Relaxed structures from a DFT study of an O vacancy near the interface of Al2O3 on As-terminated In0.5Ga0.5As(001)

They can include metastable forms and reference structures, such as a clean host or a free molecule. Learned potentials proposed many of the starting structures, and made any amorphous part.

A periodic cell (Al58As56Ga24H4In24O80, charge +1, net moment 1 μB), relaxed in r2SCAN:
246
Lattice="11.849 0 0 0 11.7451 0 -0.5169 -0.4714 31.2563" pbc="T T T"
As 7.929 2.043 0.208
As 0.914 0.747 0.263
As 4.176 4.77 0.265
H 5.292 5.801 0.319
As 8.141 7.797 0.26
As 10.848 5.061 0.452
As 0.87 6.738 0.52
As 9.649 9.756 0.619
As 3.508 9.429 0.664
In 0.06 2.868 1.526
In 5.855 8.814 1.543
Ga 2.713 11.567 1.602
Ga 8.581 0.081 1.739
In 5.797 3.043 1.697
Ga 9.084 6.085 1.865
In 11.766 8.771 1.914
Ga 2.728 5.858 1.957
As 4.178 1.415 3.017
As 10.161 1.514 3.069
As 7.495 4.526 3.094
As 4.292 7.324 3.216
As 7.317 10.273 3.207
As 1.499 4.232 3.297
As 1.488 10.271 3.338
As 10.223 7.417 3.527
In 5.751 0.053 4.635
Ga 8.796 2.957 4.562
In 11.685 0.054 4.653
Ga 2.943 2.86 4.673
In 5.847 5.854 4.686
Ga 2.911 8.781 4.691
In -0.03 5.776 4.773
Ga 8.739 8.897 4.765
As 1.515 1.458 6.137
As 7.418 1.509 6.07
As 4.274 4.356 6.146
As 10.116 4.371 6.156
As 1.555 7.326 6.166
As 7.388 7.378 6.172
As 4.228 10.304 6.157
As 10.134 10.351 6.178
Ga 2.867 0.012 7.616
Ga 8.783 0.085 7.586
In 5.877 2.944 7.625
In -0.064 2.954 7.603
Ga 2.917 5.86 7.588
Ga 8.784 5.912 7.59
In -0.079 8.835 7.574
In 5.828 8.866 7.65
As 4.25 1.493 9.083
As 10.158 1.518 9.072
As 1.527 4.452 9.067
As 7.432 4.466 9.09
As 4.237 7.344 9.075
As 10.16 7.382 9.053
As 1.493 10.31 9.076
As 7.461 10.354 9.077
In -0.084 0.064 10.536
Ga 2.898 2.995 10.517
Ga 8.838 3.03 10.517
In -0.093 5.92 10.514
Ga 2.851 8.81 10.495
Ga 8.829 8.882 10.527
In 5.902 0.088 10.553
In 5.827 5.918 10.579
As 4.277 10.28 11.88
As 1.482 1.597 11.981
As 7.499 1.606 12.017
As 10.211 4.443 12.03
As 1.444 7.411 12.008
As 7.47 7.407 11.996
As 10.205 10.343 12.042
As 4.23 4.436 12.057
Ga 2.929 0.062 13.223
Ga 8.921 0.179 13.447
Ga 2.763 5.899 13.43
Ga 8.835 5.932 13.432
In 5.841 8.87 13.428
In 5.939 3.063 13.545
In -0.063 3.025 13.591
In -0.056 8.918 13.567
As 4.228 1.469 14.73
As 4.167 7.354 14.794
As 1.686 10.46 14.821
As 7.384 10.564 14.787
As 7.516 4.606 15.03
As 10.128 7.401 15.013
As 10.269 1.532 15.134
As 1.422 4.581 15.121
Ga 8.433 8.825 16.038
Ga 2.956 2.951 16.222
Ga 3.079 8.995 16.241
In 5.641 0.048 16.388
In 5.652 5.947 16.388
In 0.244 0.103 16.503
Ga 8.846 3.104 16.499
In -0.189 6.073 16.732
As 4.779 3.821 17.546
As 6.643 8.105 17.553
H 8.479 0.426 17.67
As 7.408 1.501 17.713
As 1.172 8.224 17.652
As 2.444 1.142 17.949
As 4.821 9.778 17.867
As 10.142 4.495 18.296
As 11.385 9.972 18.296
H 1.766 7.829 18.989
Al 3.118 3.745 19.236
Al 0.9 0.081 19.556
O 9.438 11.336 19.723
O -0.201 1.561 19.783
Al -0.083 3.361 19.838
O 1.472 4.29 19.774
O 6.886 5.804 19.783
Al 8.646 5.594 19.985
Al 6.899 7.712 19.963
Al 7.345 1.636 20.163
O 6.837 9.455 20.299
O 4.407 0.251 20.383
O 3.807 5.035 20.449
O 8.753 7.375 20.393
Al 10.195 0.882 20.523
O 9.012 2.212 20.512
Al 4.339 1.915 20.581
Al 8.203 10.522 20.562
Al 5.496 10.7 20.62
O 6.001 2.684 20.663
Al 5.446 5.588 20.804
O 7.013 0.052 20.901
Al 2.137 5.594 20.985
O 5.402 7.353 21.063
O 0.94 11.281 21.194
O 2.587 7.302 21.389
O 0.354 6.134 21.512
O 11.188 3.497 21.585
O 8.746 4.824 21.607
Al 9.762 8.094 21.706
O 11.463 8.624 21.875
O 9.078 9.738 21.889
Al 9.23 3.155 22.021
Al 4.076 8.135 22.005
O 4.619 9.872 22.005
O 10.384 0.614 22.293
O 6.187 4.971 22.347
O 4.202 2.559 22.361
Al 6.024 3.166 22.42
Al 1.033 7.595 22.357
Al 0.543 10.133 22.379
O 1.969 4.619 22.51
O 7.67 2.416 22.634
Al 0.147 4.763 22.578
Al 7.837 5.734 22.917
Al 2.684 3.148 23.005
O 9.18 7.007 23
O 1.857 9.176 23.02
Al 9.652 10.729 23.226
Al 11.342 1.761 23.283
O 1.193 2.314 23.381
Al 4.673 10.823 23.564
O 5.782 0.609 23.732
O 9.992 2.867 23.664
O 4.036 7.552 23.717
O 11.32 10.544 23.806
O 8.359 -0.135 23.997
Al 7.372 1.327 23.99
O 3.44 0.372 24.15
O 1.185 7.072 24.063
O 7.002 6.904 24.229
O 5.953 3.018 24.274
O 11.383 4.984 24.265
O 8.207 4.689 24.372
O 6.027 9.864 24.359
Al 4.564 1.752 24.521
O 8.957 9.278 24.544
Al 8.713 7.555 24.64
Al 2.499 8.376 24.554
O 3.204 3.158 24.717
Al 5.32 7.039 24.796
O 3.659 9.81 24.847
Al 9.868 4.172 24.879
O -0.16 1.241 24.98
Al 7.611 10.288 24.953
Al 6.583 4.458 25.102
Al 1.379 2.207 25.282
O 5.047 5.341 25.298
Al 0.749 5.88 25.308
Al -0.234 11.293 25.375
Al 2.921 11.284 25.691
O 7.806 1.535 25.775
Al 3.562 4.488 25.89
O 9.495 6.767 25.95
O 1.25 10.601 25.948
O 2.401 5.734 25.962
Al 5.22 9.701 25.986
O 2.369 1.148 26.312
O 4.872 1.805 26.31
O 0.872 3.54 26.265
O 5.246 7.945 26.325
O 2.129 8.278 26.313
O 9.775 3.312 26.415
O 10.215 -0.135 26.454
Al 9.449 1.511 26.557
O 7.004 10.126 26.589
Al 6.49 2.173 26.781
O 6.741 3.937 26.756
O 0.219 6.533 26.87
O 4.325 10.962 26.878
Al 10.526 7.359 27.231
O 11.058 9.074 27.25
Al 1.044 9.398 27.343
O 3.434 3.705 27.5
Al 2.031 6.824 27.486
Al 3.404 1.888 27.58
Al 0.995 3.526 28.012
Al 10.52 10.646 27.965
Al 5.116 7.468 28.059
Al 9.594 3.558 28.245
O 9.294 1.78 28.326
O 3.739 6.376 28.251
O 8.311 8.322 28.336
Al 7.589 9.875 28.251
O 6.824 1.86 28.434
Al 6.674 4.696 28.362
O 0.342 10.972 28.397
O 6.503 6.433 28.462
O 1.755 1.991 28.623
Al 4.663 11.071 28.649
O 11.235 3.937 28.7
O 1.688 8.299 28.666
O 8.956 10.966 28.704
O 8.384 4.752 28.78
O 1.576 5.123 28.759
O 10.256 6.609 28.84
O 4.612 9.013 28.782
O 4.369 1.188 28.937
Al 3.512 4.76 29.017
O 6.458 11.026 29.026
Al 8.366 6.736 29.094
O 2.862 10.899 29.131
Al 7.935 0.662 29.2
O 5.348 3.935 29.225
Al 1.445 0.316 29.335
Al -0.264 5.531 29.501
Al 2.967 9.149 29.575
Al 5.605 2.204 29.706
H 9.575 9.452 30.449

A periodic cell (Al58As56Ga24H4In24O80, charge +2), relaxed in r2SCAN:
246
Lattice="11.849 0 0 0 11.7451 0 -0.5169 -0.4714 31.2563" pbc="T T T"
As 7.929 2.043 0.211
As 0.905 0.743 0.267
As 4.178 4.773 0.264
H 5.291 5.809 0.302
As 8.139 7.796 0.262
As 10.858 5.073 0.456
As 0.88 6.752 0.513
As 9.649 9.754 0.619
As 3.512 9.439 0.671
In 0.066 2.875 1.52
In 5.861 8.821 1.536
Ga 2.716 11.578 1.598
Ga 8.582 0.085 1.734
In 5.801 3.054 1.695
Ga 9.088 6.095 1.866
In 11.772 8.779 1.909
Ga 2.731 5.87 1.951
As 4.181 1.429 3.016
As 10.163 1.524 3.063
As 7.502 4.535 3.092
As 4.296 7.337 3.21
As 7.32 10.281 3.205
As 1.502 4.243 3.291
As 1.491 10.282 3.335
As 10.229 7.429 3.526
In 5.755 0.065 4.626
In 11.687 0.067 4.642
Ga 8.803 2.967 4.553
Ga 2.949 2.876 4.666
In 5.854 5.869 4.673
Ga 2.916 8.794 4.681
In -0.023 5.788 4.765
Ga 8.744 8.911 4.758
As 1.516 1.473 6.13
As 7.423 1.523 6.064
As 4.279 4.379 6.141
As 10.12 4.385 6.151
As 1.561 7.342 6.16
As 7.392 7.392 6.166
As 4.231 10.319 6.152
As 10.137 10.368 6.175
Ga 2.869 0.031 7.599
Ga 8.786 0.103 7.577
In -0.059 2.972 7.591
In 5.888 2.968 7.607
Ga 2.925 5.884 7.58
Ga 8.79 5.928 7.575
In -0.073 8.852 7.556
In 5.833 8.88 7.637
As 10.168 7.398 9.041
As 4.247 1.525 9.061
As 10.16 1.541 9.068
As 1.535 4.473 9.057
As 7.441 4.487 9.086
As 4.242 7.369 9.08
As 1.496 10.329 9.066
As 7.462 10.371 9.072
In -0.078 0.087 10.514
In 5.889 0.116 10.515
Ga 2.911 3.026 10.501
Ga 8.846 3.055 10.508
In -0.088 5.934 10.494
Ga 2.855 8.841 10.487
Ga 8.838 8.897 10.501
In 5.833 5.933 10.569
As 4.255 10.342 11.877
As 1.487 1.629 11.967
As 7.473 1.638 11.991
As 10.241 4.452 12.034
As 1.455 7.416 11.999
As 7.486 7.426 11.979
As 10.217 10.36 12.023
As 4.236 4.455 12.065
Ga 2.916 0.126 13.233
Ga 8.892 0.195 13.371
Ga 2.771 5.915 13.435
Ga 8.863 5.954 13.402
In 5.845 8.916 13.359
In -0.028 8.934 13.532
In -0.011 3.051 13.599
In 5.93 3.075 13.556
As 4.169 7.434 14.739
As 7.38 10.595 14.744
As 4.225 1.48 14.797
As 1.695 10.5 14.847
As 7.541 4.635 14.995
As 10.147 7.435 15.001
As 10.209 1.573 15.074
As 1.456 4.594 15.174
Ga 8.407 8.835 15.968
In -0.19 -0.232 16.314
Ga 3.145 3.095 16.266
In 5.722 6.082 16.278
Ga 3.126 9.032 16.252
In 5.7 0.064 16.4
Ga 8.825 3.146 16.514
In -0.188 6.109 16.739
As 4.907 4.053 17.576
As 6.688 8.167 17.56
H 8.495 0.466 17.676
As 7.422 1.539 17.734
As 1.257 8.224 17.67
As 4.863 9.813 17.889
As 10.145 4.516 18.276
As -0.276 10.025 18.436
As 2.875 1.549 18.536
H 1.864 7.821 18.997
Al 3.072 3.983 19.087
Al 1.073 0.238 19.66
O 1.437 4.408 19.739
O 9.502 11.313 19.699
O -0.166 1.603 19.755
Al -0.088 3.412 19.834
O 6.899 5.791 19.754
Al 8.655 5.578 19.979
Al 6.915 7.68 19.968
Al 7.372 1.626 20.196
O 6.879 9.413 20.323
O 8.774 7.354 20.38
Al 10.245 0.87 20.507
Al 4.355 1.792 20.548
O 9.046 2.195 20.489
O 3.78 4.987 20.462
Al 8.256 10.496 20.529
O 5.963 2.629 20.61
O 4.406 0.129 20.717
Al 5.555 10.624 20.718
Al 5.444 5.547 20.76
O 7.06 0.016 20.868
Al 2.104 5.59 21.03
O 5.395 7.305 21.031
O 0.94 11.329 21.249
O 2.584 7.278 21.415
O 0.326 6.152 21.543
O 11.168 3.53 21.562
O 8.729 4.806 21.595
Al 9.775 8.068 21.707
O 11.468 8.637 21.871
O 9.096 9.716 21.874
Al 9.226 3.14 22.003
Al 4.097 8.061 22.031
O 4.677 9.752 22.063
O 4.103 2.6 22.203
O 10.38 0.605 22.281
O 6.168 4.934 22.302
Al 5.964 3.135 22.376
Al 1.024 7.604 22.381
Al 0.541 10.144 22.403
O 1.911 4.579 22.515
O 7.635 2.388 22.568
Al 0.099 4.774 22.591
Al 7.811 5.71 22.907
Al 2.64 3.11 23.007
O 9.169 6.984 22.992
O 1.843 9.171 23.042
Al 9.631 10.684 23.238
Al 11.308 1.716 23.323
O 1.16 2.263 23.41
O 9.969 2.853 23.65
Al 4.657 10.798 23.559
O 5.755 0.607 23.692
O 4.02 7.502 23.74
O 11.304 10.546 23.817
O 8.344 -0.146 23.981
Al 7.351 1.313 23.953
O 1.168 7.057 24.076
O 3.429 0.343 24.157
O 5.907 2.993 24.224
O 6.983 6.891 24.202
O 11.351 4.972 24.277
O 8.172 4.657 24.356
O 6.022 9.885 24.385
O 8.939 9.269 24.525
Al 4.551 1.71 24.559
Al 8.693 7.541 24.628
Al 2.491 8.354 24.573
O 3.213 3.126 24.695
Al 5.313 7.008 24.814
Al 9.837 4.158 24.876
O 3.652 9.78 24.858
O -0.217 1.227 25.033
Al 7.609 10.291 24.975
Al 6.555 4.406 25.091
Al 1.346 2.173 25.302
O 5.038 5.31 25.302
Al 0.733 5.859 25.317
Al -0.261 11.262 25.403
O 7.791 1.522 25.747
Al 2.909 11.252 25.7
Al 3.544 4.46 25.884
O 9.473 6.755 25.94
O 2.388 5.712 25.961
Al 5.217 9.686 25.998
O 1.234 10.58 25.957
O 2.364 1.127 26.311
O 4.873 1.78 26.323
O 0.867 3.526 26.265
O 5.251 7.927 26.331
O 2.116 8.256 26.328
O 9.757 3.292 26.405
O 10.168 -0.186 26.458
Al 9.442 1.484 26.54
O 7.005 10.114 26.609
O 6.732 3.901 26.747
Al 6.494 2.138 26.792
O 0.201 6.511 26.875
O 4.316 10.945 26.885
Al 10.505 7.337 27.229
O 11.044 9.05 27.254
Al 1.029 9.374 27.356
O 3.422 3.68 27.495
Al 2.016 6.798 27.498
Al 3.388 1.865 27.593
Al 0.983 3.511 28.016
Al 10.497 10.615 27.979
Al 5.107 7.447 28.066
Al 9.581 3.532 28.236
O 3.729 6.355 28.249
O 9.285 1.752 28.309
O 8.298 8.3 28.34
Al 7.575 9.853 28.273
O 6.818 1.831 28.443
Al 6.663 4.67 28.353
O 0.319 10.954 28.399
O 6.492 6.407 28.464
O 1.74 1.97 28.62
O 11.22 3.916 28.696
O 1.672 8.275 28.679
O 8.943 10.941 28.732
Al 4.65 11.049 28.659
O 8.371 4.722 28.776
O 1.566 5.103 28.758
O 10.235 6.585 28.838
O 4.598 8.992 28.785
O 4.357 1.167 28.946
Al 3.505 4.739 29.013
O 6.442 11.004 29.044
Al 8.35 6.713 29.096
O 2.841 10.877 29.125
Al 7.932 0.641 29.213
O 5.337 3.909 29.215
Al 1.426 0.296 29.337
Al -0.29 5.509 29.507
Al 2.952 9.129 29.579
Al 5.596 2.182 29.711
H 9.581 9.441 30.45

A periodic cell (Al58As56Ga24H4In24O80), relaxed in r2SCAN:
246
Lattice="11.849 0 0 0 11.7451 0 -0.5169 -0.4714 31.2563" pbc="T T T"
As 0.922 0.741 0.243
As 7.943 2.064 0.222
As 4.156 4.732 0.232
As 8.126 7.754 0.261
As 10.705 4.913 0.421
H 5.268 5.759 0.375
As 0.729 6.576 0.514
As 9.615 9.718 0.631
As 3.48 9.381 0.656
In -0.012 2.801 1.554
In 5.815 8.752 1.555
Ga 2.671 11.507 1.61
Ga 8.545 0.034 1.741
In 5.753 2.976 1.693
Ga 2.66 5.766 1.925
Ga 9.034 5.99 1.873
In 11.716 8.672 1.898
As 4.132 1.347 3.017
As 10.109 1.434 3.096
As 7.424 4.458 3.113
As 4.222 7.239 3.197
As 7.277 10.214 3.207
As 1.446 4.159 3.299
As 1.426 10.185 3.322
As 10.168 7.337 3.525
In 5.692 -0.029 4.642
Ga 8.728 2.879 4.577
In 11.619 -0.056 4.668
Ga 2.883 2.779 4.677
In 5.76 5.769 4.697
Ga 2.846 8.693 4.686
In 11.757 5.695 4.78
Ga 8.684 8.812 4.769
As 1.45 1.365 6.128
As 7.357 1.419 6.079
As 4.204 4.262 6.163
As 10.057 4.284 6.16
As 1.491 7.24 6.17
As 7.321 7.291 6.163
As 4.164 10.211 6.15
As 10.071 10.248 6.199
Ga 2.793 -0.085 7.613
Ga 8.708 -0.02 7.604
In 5.805 2.839 7.643
In 11.716 2.85 7.612
Ga 2.837 5.765 7.604
Ga 8.713 5.82 7.595
In 11.704 8.727 7.606
In 5.76 8.767 7.655
As 4.169 1.381 9.086
As 10.099 1.399 9.072
As 1.447 4.35 9.08
As 7.367 4.365 9.086
As 4.17 7.241 9.073
As 10.079 7.279 9.072
As 1.441 10.207 9.084
As 7.375 10.255 9.092
Ga 2.82 2.883 10.531
Ga 8.761 2.902 10.507
In 11.667 5.806 10.545
Ga 2.804 8.709 10.516
In -0.155 -0.065 10.552
In 5.777 -0.05 10.583
In 5.75 5.804 10.58
Ga 8.743 8.782 10.554
As 1.426 1.457 11.988
As 7.381 1.496 11.984
As 10.118 4.297 12.025
As 1.382 7.315 11.994
As 7.357 7.303 12
As 4.211 10.131 11.971
As 4.161 4.322 12.06
As 10.123 10.235 12.056
Ga 2.836 -0.078 13.291
Ga 8.772 0.072 13.429
Ga 2.701 5.809 13.421
Ga 8.718 5.798 13.398
In -0.128 2.883 13.581
In 5.841 2.922 13.564
In 5.802 8.738 13.565
In -0.134 8.775 13.582
As 4.209 1.275 14.783
As 4.047 7.239 14.886
As 10.03 7.203 14.905
As 7.471 10.343 14.867
As 1.514 10.387 14.898
As 1.439 4.4 15.043
As 7.377 4.509 15.032
As 10.104 1.436 15.062
Ga 2.926 2.753 16.236
Ga 2.906 8.907 16.304
Ga 8.852 8.876 16.314
In 5.723 -0.14 16.377
Ga 8.742 3.021 16.47
In 5.568 5.845 16.5
In 11.566 5.805 16.527
In -0.143 -0.094 16.553
As 0.807 8.03 17.5
As 6.658 8.04 17.518
As 4.664 3.668 17.644
H 8.484 0.408 17.745
As 7.365 1.437 17.76
As 1.34 1.739 17.77
As 10.726 9.567 17.933
As 4.76 9.651 17.883
As 10.051 4.452 18.262
H 1.142 7.79 18.959
Al 3.072 3.847 19.39
Al -0.046 3.518 19.785
O 1.469 4.538 19.808
O 6.881 5.87 19.802
O 9.531 11.397 19.782
Al 6.908 7.799 19.925
Al 1.587 0.876 20.042
Al 8.641 5.671 19.951
Al 7.401 1.71 20.207
O -0.007 1.762 20.244
O 6.877 9.554 20.24
O 4.382 0.328 20.306
O 8.775 7.447 20.384
O 9.102 2.232 20.535
O 3.835 5.138 20.528
Al 10.334 0.921 20.57
Al 8.244 10.607 20.578
Al 5.516 10.782 20.57
Al 4.334 1.985 20.686
O 6.02 2.734 20.706
O 7.024 0.123 20.917
Al 5.475 5.693 20.857
Al 2.155 5.761 21.025
O 5.45 7.458 21.097
O 1.213 11.383 21.186
O 2.629 7.454 21.403
O 11.138 3.799 21.53
O 8.727 4.911 21.578
O 0.388 6.326 21.562
Al 9.822 8.184 21.667
O -0.331 8.807 21.852
O 9.085 9.797 21.913
Al 9.329 3.281 21.976
Al 4.127 8.256 22.013
O 4.677 9.99 22.002
O 10.495 0.595 22.334
Al 6.117 3.258 22.442
O 6.224 5.064 22.391
Al 1.074 7.766 22.381
Al 0.637 10.297 22.37
O 4.311 2.618 22.49
O 1.98 4.74 22.532
O 7.759 2.507 22.626
Al 0.156 4.925 22.573
Al 2.712 3.239 22.94
Al 7.9 5.827 22.907
O 9.256 7.096 22.987
O 1.919 9.311 23.046
Al 11.406 1.785 23.313
O 1.238 2.377 23.343
Al 9.727 10.758 23.252
O 10.084 2.929 23.635
Al 4.759 10.917 23.568
O 5.864 0.692 23.734
O 4.089 7.655 23.722
O 11.408 10.604 23.842
O 8.441 -0.055 24.004
Al 7.457 1.413 23.984
O 3.512 0.455 24.142
O 1.22 7.217 24.086
O 7.069 6.982 24.235
O 6.062 3.1 24.297
O 11.427 5.093 24.282
O 8.293 4.778 24.365
O 6.102 9.944 24.362
Al 4.622 1.866 24.456
Al 8.785 7.639 24.628
Al 2.56 8.491 24.567
O 9.031 9.364 24.553
O 3.215 3.251 24.695
Al 5.377 7.126 24.789
Al 9.941 4.222 24.867
O 3.739 9.903 24.856
O -0.067 1.313 25
Al 7.683 10.378 24.958
Al 6.659 4.566 25.092
Al 1.469 2.303 25.258
O 5.1 5.425 25.286
Al 0.795 6 25.305
Al -0.153 -0.376 25.4
Al 2.999 -0.367 25.688
O 7.878 1.608 25.781
Al 3.606 4.571 25.864
O 2.448 5.823 25.952
O 9.547 6.883 25.961
Al 5.291 9.787 25.988
O 1.337 10.677 25.961
O 2.432 1.232 26.308
O 4.921 1.903 26.275
O 0.929 3.61 26.264
O 5.311 8.03 26.322
O 2.213 8.365 26.328
O 9.844 3.384 26.418
O 10.291 -0.044 26.474
Al 9.509 1.591 26.576
O 7.077 10.201 26.595
O 6.804 4.029 26.744
Al 6.543 2.264 26.752
O 0.275 6.631 26.887
O 4.396 11.047 26.885
Al 10.575 7.467 27.236
O 11.127 9.171 27.262
Al 1.118 9.482 27.352
O 3.491 3.789 27.484
Al 2.109 6.906 27.481
Al 3.477 1.97 27.557
Al 1.07 3.596 28.001
Al 10.596 10.742 27.986
Al 5.183 7.552 28.053
O 3.811 6.455 28.246
O 9.358 1.867 28.346
Al 9.667 3.643 28.262
Al 6.739 4.78 28.344
Al 7.66 9.955 28.257
O 6.88 1.947 28.414
O 6.568 6.516 28.437
O 8.379 8.403 28.362
O 0.426 11.056 28.395
O 1.826 2.07 28.631
O 11.315 4.033 28.696
O 1.648 5.224 28.724
O 1.749 8.372 28.672
O 9.022 11.05 28.715
Al 4.727 11.152 28.652
O 8.448 4.842 28.756
O 10.321 6.694 28.838
O 4.677 9.09 28.789
O 4.433 1.271 28.918
Al 3.593 4.833 29.001
O 6.522 11.106 29.023
Al 8.423 6.802 29.095
Al 7.985 0.745 29.199
O 5.413 4.027 29.218
O 2.941 10.974 29.167
Al 1.52 0.396 29.351
Al -0.137 5.652 29.401
Al 3.032 9.216 29.588
Al 5.663 2.288 29.695
H 9.533 9.431 30.46

A periodic cell (Al58As56Ga24H4In24O80, charge -1, net moment 1 μB), relaxed in r2SCAN:
246
Lattice="11.849 0 0 0 11.7451 0 -0.5169 -0.4714 31.2563" pbc="T T T"
As 4.041 4.759 0.169
As 0.951 0.678 0.269
As 8.161 7.682 0.287
As 8.405 1.837 0.387
As 10.65 4.766 0.431
H 5.249 5.651 0.397
As 0.65 6.458 0.519
As 3.527 9.354 0.636
As 9.691 9.602 0.657
In 5.938 2.746 1.333
In 11.802 2.69 1.601
In 5.854 8.701 1.555
Ga 2.733 11.474 1.629
Ga 8.732 11.633 1.818
Ga 2.637 5.736 1.899
Ga 9.025 5.858 1.9
In 11.759 8.564 1.917
As 4.246 1.327 2.933
As 7.393 4.282 3.024
As 10.21 1.308 3.249
As 4.242 7.176 3.183
As 7.336 10.128 3.23
As 1.469 4.091 3.283
As 1.474 10.101 3.316
As 10.18 7.234 3.525
Ga 2.955 2.71 4.614
Ga 8.741 2.794 4.57
In 5.792 5.646 4.62
In 5.72 11.657 4.599
Ga 2.886 8.62 4.685
In -0.07 5.604 4.779
Ga 8.706 8.704 4.781
In 11.722 11.567 4.762
As 1.551 1.295 6.137
As 7.375 1.333 6.082
As 4.237 4.189 6.144
As 7.331 7.168 6.143
As 4.205 10.149 6.138
As 10.069 4.204 6.162
As 1.514 7.162 6.165
As 10.098 10.135 6.223
Ga 8.73 -0.11 7.594
In -0.105 2.752 7.571
In 5.824 2.759 7.631
Ga 2.86 5.681 7.584
Ga 8.73 5.732 7.596
In -0.119 8.625 7.623
In 5.783 8.671 7.618
Ga 2.854 11.581 7.632
As 4.213 1.306 9.113
As 10.121 1.318 9.057
As 1.468 4.252 9.054
As 7.381 4.279 9.095
As 4.187 7.165 9.059
As 10.093 7.185 9.088
As 1.472 10.12 9.09
As 7.388 10.16 9.076
In -0.139 -0.146 10.536
Ga 2.832 2.802 10.525
Ga 8.78 2.812 10.503
In -0.165 5.686 10.524
Ga 2.823 8.612 10.523
Ga 8.748 8.701 10.545
In 5.823 -0.138 10.591
In 5.757 5.73 10.569
As 1.427 1.384 11.981
As 7.422 1.408 12.012
As 10.129 4.205 12.033
As 1.407 7.168 11.983
As 7.36 7.225 12
As 4.228 10.058 11.967
As 10.124 10.163 12.039
As 4.17 4.245 12.056
Ga 2.84 -0.151 13.278
Ga 8.719 5.712 13.388
Ga 8.81 -0.012 13.469
In 5.847 2.847 13.548
Ga 2.714 5.685 13.464
In -0.145 8.645 13.493
In -0.126 2.792 13.592
In 5.806 8.665 13.563
As 4.174 1.256 14.769
As 1.467 10.255 14.787
As 10.01 7.146 14.877
As 4.039 7.167 14.884
As 7.46 10.288 14.881
As 7.376 4.438 15.033
As 10.151 1.362 15.142
As 1.414 4.272 15.122
In 5.669 -0.179 16.349
Ga 8.825 8.801 16.313
Ga 2.889 8.883 16.255
Ga 2.852 2.595 16.374
Ga 8.724 2.953 16.479
In 5.564 5.791 16.495
In 11.557 5.792 16.498
In -0.064 -0.227 16.566
As 0.801 7.989 17.493
As 6.622 8.006 17.512
As 2.163 0.594 17.709
As 4.625 3.632 17.659
H 8.427 0.363 17.769
As 7.318 1.402 17.772
As 4.702 9.631 17.849
As 10.69 9.486 17.92
As 10.021 4.521 18.279
H 1.134 7.712 18.946
Al 3.107 3.905 19.433
O 9.581 -0.25 19.756
O 1.462 4.562 19.794
O 6.887 5.916 19.829
O -0.031 1.914 19.94
Al -0.134 3.707 19.88
Al 6.909 7.865 19.913
Al 1.492 0.916 19.97
Al 8.641 5.729 19.994
Al 7.396 1.774 20.21
O 6.904 9.637 20.205
O 4.469 0.391 20.365
O 8.764 7.512 20.405
Al 10.353 1.056 20.514
O 9.084 2.341 20.538
O 3.83 5.228 20.522
Al 8.292 10.688 20.53
Al 5.584 10.859 20.64
Al 4.341 2.048 20.686
O 6.031 2.806 20.72
Al 5.477 5.766 20.869
O 7.091 0.188 20.958
Al 2.148 5.831 21.017
O 5.452 7.533 21.093
O 1.059 -0.191 21.223
O 2.62 7.528 21.393
O 0.381 6.371 21.549
O 11.158 3.812 21.615
O 8.742 4.979 21.63
Al 9.804 8.265 21.681
O -0.343 8.87 21.84
O 9.096 9.898 21.898
Al 9.286 3.324 22.036
Al 4.128 8.325 22.009
O 4.698 10.05 22.024
O 10.477 0.778 22.295
O 6.211 5.135 22.404
Al 1.063 7.843 22.355
Al 0.589 10.379 22.372
O 4.302 2.703 22.486
Al 6.099 3.328 22.456
O 1.994 4.829 22.535
Al 0.172 5 22.619
O 7.739 2.575 22.667
Al 7.88 5.907 22.944
Al 2.72 3.327 22.964
O 9.247 7.182 23.002
O 1.893 9.403 23.023
Al 9.679 10.886 23.241
Al 11.389 1.91 23.326
O 1.225 2.503 23.357
Al 4.742 11 23.586
O 10.048 3.023 23.696
O 4.071 7.722 23.716
O 5.839 0.769 23.767
O 11.356 10.717 23.818
O 8.428 0.074 24.041
Al 7.407 1.525 24.06
O 1.202 7.299 24.057
O 3.49 0.542 24.152
O 7.048 7.1 24.205
O 6.05 3.157 24.313
O 11.403 5.187 24.3
O 8.255 4.868 24.417
O 6.09 10.042 24.378
Al 4.609 1.939 24.512
O 9 9.477 24.536
Al 8.752 7.753 24.626
Al 2.541 8.575 24.553
O 3.221 3.333 24.713
Al 5.365 7.192 24.785
O 3.718 9.981 24.846
Al 9.915 4.32 24.917
O -0.064 1.389 24.984
Al 7.664 10.489 24.982
Al 6.641 4.588 25.158
Al 1.449 2.384 25.266
O 5.102 5.491 25.31
Al 0.773 6.107 25.3
Al -0.187 -0.289 25.394
Al 2.972 -0.291 25.69
O 7.802 1.657 25.883
Al 3.584 4.66 25.887
O 2.424 5.912 25.929
O 1.306 10.756 25.937
O 9.505 6.989 25.96
Al 5.275 9.861 25.996
O 2.411 1.311 26.309
O 4.906 1.996 26.328
O 0.898 3.691 26.257
O 5.292 8.104 26.306
O 2.18 8.45 26.31
O 10.271 0.059 26.478
O 9.804 3.464 26.455
Al 9.457 1.674 26.623
O 7.056 10.268 26.611
O 6.783 4.063 26.806
Al 6.504 2.304 26.929
O 0.239 6.74 26.859
O 4.372 11.126 26.877
Al 10.539 7.561 27.237
O 11.096 9.264 27.251
Al 1.09 9.57 27.345
O 3.408 3.879 27.5
Al 2.076 6.994 27.475
Al 3.42 2.059 27.577
Al 1.057 3.691 27.994
Al 5.167 7.632 28.04
Al 10.573 10.831 27.989
O 3.782 6.553 28.207
Al 9.643 3.717 28.325
Al 7.637 10.036 28.279
O 9.309 1.948 28.377
Al 6.71 4.865 28.382
O 6.549 6.602 28.426
O 8.355 8.481 28.388
O 0.411 11.141 28.376
O 1.775 2.144 28.634
O 6.827 2.074 28.628
O 11.302 4.12 28.696
O 1.602 5.362 28.677
O 1.724 8.46 28.659
O 9.002 11.121 28.709
Al 4.7 11.238 28.65
O 8.423 4.931 28.779
O 10.308 6.775 28.833
O 4.664 9.173 28.761
O 4.382 1.35 28.905
Al 3.553 4.96 29.019
O 6.491 11.196 29.027
Al 8.404 6.876 29.114
O 5.332 4.165 29.199
O 2.921 11.037 29.167
Al 7.976 0.806 29.3
Al 1.498 0.459 29.37
Al -0.143 5.743 29.387
Al 3.024 9.278 29.582
Al 5.477 2.442 29.808
H 9.565 9.39 30.484
